At the DFT (PBE) level, Ir2Sb (Fm-3m) shows an average DOS within approximately ±0.2 eV of the Fermi level of 0.342 states/eV per atom, an average Fermi velocity of 9.538 10⁵ m/s, a Hill shear modulus of 62.69 GPa, a Young's modulus E in the Hill approximation of 170.1 GPa, a single-crystal elastic constant C11 of 293.4 GPa and a single-crystal elastic constant C12 of 150.8 GPa.

At the DFT (r2SCAN) level, AgCuSb2 (P-3m1) shows an average DOS within approximately ±0.2 eV of the Fermi level of 0.422 states/eV per atom, an average Fermi velocity of 7.441 10⁵ m/s, a polarization-averaged intraband plasma energy of 6.553 eV, a free-carrier plasma energy in the ab plane of 6.818 eV, a c-axis unscreened plasma energy of 5.988 eV and an orientation-averaged ρλ product of 10.97 10⁻¹⁶ Ω m².

At the PW91 level, NiTe (P63/mmc) (on the lattice of PdTe) shows an average DOS within approximately ±0.2 eV of the Fermi level of 0.746 states/eV per atom, an average Fermi velocity of 4.217 10⁵ m/s and a largest local spin magnetic moment μ_spin of 0.000 μ_B.

According to DFT (PBEsol), fluorite-type PtAl2 (Fm-3m) (at 1.5 GPa) has an average DOS within approximately ±0.2 eV of the Fermi level of 0.389 states/eV per atom, an average Fermi velocity of 9.953 10⁵ m/s, a polarization-averaged intraband plasma energy of 8.010 eV and an orientation-averaged ρλ product of 8.159 10⁻¹⁶ Ω m².

According to DFT (PBE), rock salt InTe has an average DOS within approximately ±0.2 eV of the Fermi level of 0.462 states/eV per atom and an average Fermi velocity of 9.964 10⁵ m/s.

According to DFT (r2SCAN), CrB-type NbB (Cmcm) (+1% uniaxial strain along [010]) has an average DOS within approximately ±0.2 eV of the Fermi level of 0.234 states/eV per atom, an average Fermi velocity of 6.076 10⁵ m/s, a polarization-averaged intraband plasma energy of 4.879 eV, an orientation-averaged ρλ product of 14.26 10⁻¹⁶ Ω m², a strain energy per atom of 1.705 meV per atom and a uniaxial normal stress (compression negative) of 4.718 GPa.

According to DFT (PBEsol), rutile-type RhO2 (under biaxial strain of -4.5% in the (110) plane, other dimensions fixed) has an average DOS within approximately ±0.2 eV of the Fermi level of 0.513 states/eV per atom, a polarization-averaged intraband plasma energy of 3.937 eV, an orientation-averaged ρλ product of 10.88 10⁻¹⁶ Ω m², a strain energy per atom of 107.9 meV per atom and a ⟨σ∥⟩ (tension positive) of -42.33 GPa.

According to DFT (r2SCAN), TiAgAl2 (I-4m2) has an average DOS within approximately ±0.2 eV of the Fermi level of 0.724 states/eV per atom, an average Fermi velocity of 4.120 10⁵ m/s, a Hill shear modulus of 54.93 GPa, a Young's modulus E in the Hill approximation of 141.9 GPa, a single-crystal elastic constant C11 of 171.3 GPa and a single-crystal elastic constant C12 of 94.61 GPa.